First-principles data

Al2PAs [R3m], (11-20) surface, 9.9 Å film; RPBE; electron affinity: 4.5 eV